Simulation summary

Calculations on a single HF molecule on freestanding single-layer 1H-MoS2 with a one-ring pore removing three Mo and three S columns with r2SCAN+rVV10 (remark: r2SCAN+rVV10 missed its lab check on the few such cases measured; the empty sheet may be in a higher spin state; one such state, which may not be the lowest) yield a reaction energy for dissociative chemisorption from the gas phase of -2.29 eV.

Calculations on free-standing porous graphene (one hexagon of six atoms removed, all 6 edge atoms singly H-terminated) with one NO molecule on it with r2SCAN+rVV10 (remark: r2SCAN+rVV10 missed its lab check on the few such cases measured) yield an energy at the translocation transition state relative to the isolated gas species and membrane of 1.25 eV and an adsorption energy E_ads in the physisorbed state (negative when bound) of -0.182 eV.

Calculations on a defect-free freestanding 1H-WSe2 monolayer with one Ar atom on it with rev-vdW-DF2 on r2SCAN+rVV10 geometries (remark: r2SCAN+rVV10 missed its lab check on the few such cases measured; bonds of the sheet break open; new bonds form within the sheet; partly strain, at r2SCAN+rVV10's lattice constant) yield an energy at the translocation transition state relative to the isolated gas species and membrane of 9.86 eV.